{"formula": "In1 O2 S1 Zr4", "sg": "P-6m2", "xc": "PBEsol", "remark": "doubtful", "ρ(300 K) [μΩ cm]": 179.0}
{"formula": "Al4 Ni1 Zn1", "sg": "I41/amd", "xc": "PBEsol", "ρ(300 K) [μΩ cm]": 6.1}
{"formula": "Se1 Zr2", "sg": "P63/mmc", "xc": "PBEsol", "remark": "doubtful", "ρ(300 K) [μΩ cm]": 94.6}
{"formula": "WVSiGe", "sg": "Pmm2", "xc": "PBEsol", "ρ(300 K) [μΩ cm]": 22.0}